Simulation summary

At the SevenNet-0+D3(BJ) (machine-learned potential) level, Sb4SeTe5 in P1 (+1% biaxial strain in the (010) plane) shows a volume per atom of 30.7 Å³/atom.

According to PBE+D3(BJ), GaAlN<sub>2</sub> (gallium aluminum nitride) in #156 has a hole effective mass m<sub>h</sub>* harmonically averaged over directions of 0.694 m_e.

According to MACE-MPA-0 (machine-learned potential), B3 BeS (under uniaxial strain of +0.75% in the [001] direction) has a volume per atom of 14.4 Å³/atom.

According to MACE-MPA-0 (machine-learned potential), LaYSe3 in P3m1 (remark: without LO-TO splitting) has a top zone-centre optical mode of 186 cm^-1.